Calculations on the gas-phase reaction WF6 + cyclo[OSiH2OSiH2OSiH2] → W(OSiH2OSiH2OSiH2F)F5 (second reactant: a molecular model of a siloxane ring of three Si; surface modeled: silica) with ωB97M-V//ωB97X-D3(BJ) (remark: not checked against measurements) yield a molar reaction enthalpy Δ_rH at T = 298 K of -68.5 kJ/mol, a Gibbs free energy of reaction at 100 °C and 1 bar of -20.3 kJ/mol, a Gibbs free energy of reaction at 200 °C and 1 bar of -6.1 kJ/mol, a Gibbs free energy of reaction at 300 °C and 1 bar of 8.2 kJ/mol and a Gibbs free energy of reaction at 400 °C and 1 bar of 22.4 kJ/mol.
With PBE0-D3(BJ)//ωB97X-D3(BJ), we obtain for the gas-phase reaction WF6 + B(OH)(OSiH3)2 → W(OB(OSiH3)2)F5 + HF (second reactant: a molecular model of boron's hydroxyl; surface modeled: silica) (remark: not checked against measurements) a molar reaction enthalpy Δ_rH at T = 298 K of 7.5 kJ/mol.
Calculations on the gas-phase reaction SrEt2 → SrHEt + C2H4 with PBE0-D3(BJ) (remark: not checked against measurements) yield a ΔH(298 K) of reaction of 103.3 kJ/mol and a reaction entropy at 298 K and 1 bar of 148 J/(mol K).
With r2SCAN-D4//ωB97X-D3(BJ), we obtain for the exchange reaction NbF5(g) + Al(CH3)2Cl(g) → NbClF4(g) + Al(CH3)2F(g) (remark: not checked against measurements) a molar reaction enthalpy Δ_rH at T = 298 K of 5.6 kJ/mol.
With ωB97M-V//PBE0-D3(BJ), we obtain for the gas-phase reaction SbH2(SiH3) → SbH + SiH4 (remark: not checked against measurements) a ΔH(298 K) of reaction of 116.0 kJ/mol, a Gibbs energy change on reaction at 298 K and 1 bar of 83 kJ/mol, a Gibbs energy change on reaction at 500 K and 1 bar of 61 kJ/mol and a Gibbs energy change on reaction at 700 K and 1 bar of 39 kJ/mol.
Calculations on the gas-phase reaction Al(N(CH3)2)2(MeCp) → Al(N(CH3)2)(MeCp) + N(CH3)2 with rev-vdW-DF2//PBE0-D3(BJ) (remark: not checked against measurements) yield an enthalpy change for the reaction at 298 K of 327.0 kJ/mol.
Calculations on the gas-phase oxidative addition CoCp(CO) + HCl → CoHCpCl(CO) with PBE0-D3(BJ)//ωB97X-D3(BJ) (remark: the same calculation in ωB97M-V missed its lab check on transition metals' reaction enthalpies; a species has a lower, rearranged form) yield a molar reaction enthalpy Δ_rH at T = 298 K of -41.8 kJ/mol.
With r2SCAN-D4//PBE0-D3(BJ), we obtain for the gas-phase reaction SiPh(OMe)3 + HF → SiPhF(OMe)2 + MeOH (remark: not checked against measurements) a ΔH(298 K) of reaction of -40.8 kJ/mol.
Calculations on the gas-phase reaction Ga(dmap)3 + H2O → Ga(OH)(dmap)2 + Hdmap (dmap: 1-dimethylamino-2-propoxo) with PBE0-D3(BJ) (remark: not checked against measurements) yield a ΔH(298 K) of reaction of -2.1 kJ/mol and a reaction entropy at 298 K and 1 bar of 59 J/(mol K).
Calculations on the exchange reaction Ir(CH2CHCH2)(CO)3(g) + AlH3(g) → IrH(CO)3(g) + AlH2(CH2CHCH2)(g) with ωB97M-V//ωB97X-D3(BJ) (remark: not checked against measurements) yield a molar reaction enthalpy Δ_rH at T = 298 K of -10.4 kJ/mol, a Gibbs free energy of reaction at 100 °C and 1 bar of -27.3 kJ/mol, a Gibbs free energy of reaction at 200 °C and 1 bar of -32.3 kJ/mol, a Gibbs free energy of reaction at 300 °C and 1 bar of -37.4 kJ/mol and a Gibbs free energy of reaction at 400 °C and 1 bar of -42.6 kJ/mol.
Calculations on the gas-phase reaction WF5 → WF4 + F with ωB97M(2)//PBE0-D3(BJ) yield an enthalpy change for the reaction at 298 K of 439.5 kJ/mol.
Calculations on the gas-phase reaction CH2CHNH2 → CH2CHNH + H with optB88-vdW//PBE0-D3(BJ) yield an enthalpy change for the reaction at 298 K of 362.0 kJ/mol.
With CCSD(T)//PBE0-D3(BJ), we obtain for the gas-phase reaction InMe2Cl + H2O → InMe2(OH) + HCl (remark: not checked against measurements) a ΔH(298 K) of reaction of 91.3 kJ/mol.
With PBE0-D3(BJ), we obtain for the gas-phase reaction ZnH(hmds) → Zn + SiMe3(NHSiMe3) (hmds: bis(trimethylsilyl)amido) (remark: not checked against measurements) a ΔH(298 K) of reaction of 28.8 kJ/mol and a reaction entropy at 298 K and 1 bar of 125 J/(mol K).
Calculations on the gas-phase reaction SiH3(NMe2) → SiH(NMe2) + H2 with CCSD(T)//PBE0-D3(BJ) yield a ΔH(298 K) of reaction of 145.1 kJ/mol.
With ωB97M(2)//PBE0-D3(BJ), we obtain for the gas-phase reaction Al(CH3O)Cl2 → Al(HCHO)Cl2 + H (remark: not checked against measurements) an enthalpy change for the reaction at 298 K of 403.4 kJ/mol.
Calculations on the gas-phase reaction Mg(NEt2)2 + NH3 → Mg(NH2)(NEt2) + HNEt2 with CCSD(T)//PBE0-D3(BJ) (remark: not checked against measurements) yield a ΔH(298 K) of reaction of 5.3 kJ/mol.
With PBE0-D3(BJ), we obtain for the gas-phase reaction SiCl3(OiPr) → SiHCl3 + Me2CO (remark: not checked against measurements) a ΔH(298 K) of reaction of 163.6 kJ/mol and a reaction entropy at 298 K and 1 bar of 178 J/(mol K).
With r2SCAN-D4//ωB97X-D3(BJ) (ωB97X-V for some structures), we obtain for the gas-phase addition MoO2(acac)2 + H2 → Mo(acac)2(OH)2 (acac: acetylacetonate) (remark: not checked against measurements) a molar reaction enthalpy Δ_rH at T = 298 K of -0.5 kJ/mol.
With CCSD(T)//ωB97X-D3(BJ), we obtain for the exchange reaction SiH3N(CH3)2(g) + AlCl3(g) → SiH2ClN(CH3)2(g) + AlHCl2(g) (remark: not checked against measurements) a molar reaction enthalpy Δ_rH at T = 298 K of 33.9 kJ/mol.
Calculations on the gas-phase reaction Ir(CH2CHCHCH2)Cp → Ir(CH2CHCHCH)Cp + H with r2SCAN+rVV10//PBE0-D3(BJ) (remark: not checked against measurements) yield an enthalpy change for the reaction at 298 K of 393.0 kJ/mol.
Calculations on the gas-phase reaction BBr3 → BBr2 + Br with optB88-vdW//PBE0-D3(BJ) (remark: not checked against measurements) yield an enthalpy change for the reaction at 298 K of 398.1 kJ/mol.
Calculations on the gas-phase reaction TaF4(OiPr) → TaF4(OH) + propene with ωB97M(2)//PBE0-D3(BJ) (remark: not checked against measurements) yield a ΔH(298 K) of reaction of 85.3 kJ/mol.
With PBE0-D3(BJ)//ωB97X-D3(BJ), we obtain for the gas-phase oxidative addition of H2O to Pt(PF3)3 to form PtH(OH)(PF3)3 (remark: the same calculation in ωB97M-V missed its lab check on transition metals' reaction enthalpies; a species has a lower, rearranged form) a molar reaction enthalpy Δ_rH at T = 298 K of 97.4 kJ/mol.
With ωB97M-V//PBE0-D3(BJ), we obtain for the gas-phase reaction Sn(OtBu)4 → Sn(OH)(OtBu)3 + Me2C=CH2 (remark: not checked against measurements) a ΔH(298 K) of reaction of 71.2 kJ/mol, a Gibbs energy change on reaction at 298 K and 1 bar of 8 kJ/mol, a Gibbs energy change on reaction at 500 K and 1 bar of -37 kJ/mol and a Gibbs energy change on reaction at 700 K and 1 bar of -82 kJ/mol.
With PW6B95-D3(BJ)//ωB97X-D3(BJ), we obtain for the gas-phase oxidative addition Ir(MeCp) + HI → IrH(MeCp)I (remark: the same calculation in ωB97M-V missed its lab check on transition metals' reaction enthalpies; strong spin-orbit coupling is left out) a molar reaction enthalpy Δ_rH at T = 298 K of -382.5 kJ/mol.
With PBE0-D3(BJ), we obtain for the gas-phase reaction SiMe(OMe)3 + H2O → SiMe(OH)(OMe)2 + MeOH (remark: not checked against measurements) a ΔH(298 K) of reaction of 0.8 kJ/mol and a reaction entropy at 298 K and 1 bar of 16 J/(mol K).
With rev-vdW-DF2//PBE0-D3(BJ), we obtain for the gas-phase reaction Ir(hfac)(CO)2 → Ir(CF3)(CO)2 + CF3C(O)CHCO (hfac: hexafluoroacetylacetonate) (remark: not checked against measurements) an enthalpy change for the reaction at 298 K of 263.8 kJ/mol.
Calculations on the gas-phase reaction Co(MeCp)2 + H2O → Co(MeCp)(OH) + MeCpH with CCSD(T)//PBE0-D3(BJ) (remark: not checked against measurements; a ground state's spin is unsure; a large T1 diagnostic) yield a ΔH(298 K) of reaction of 162.7 kJ/mol.
Calculations on the gas-phase reaction CH2CCO → CH2C + CO with r2SCAN+rVV10//PBE0-D3(BJ) (remark: not checked against measurements) yield an enthalpy change for the reaction at 298 K of 234.6 kJ/mol.
Calculations on the gas-phase reaction In(OtBu)3 + NH3 → In(NH2)(OtBu)2 + tBuOH with CCSD(T)//PBE0-D3(BJ) (remark: not checked against measurements) yield a ΔH(298 K) of reaction of 29.3 kJ/mol.
Calculations on the gas-phase reaction B(OtBu)3 + H2O → B(OH)(OtBu)2 + tBuOH with r2SCAN-D4//PBE0-D3(BJ) (remark: not checked against measurements) yield a ΔH(298 K) of reaction of -1.6 kJ/mol.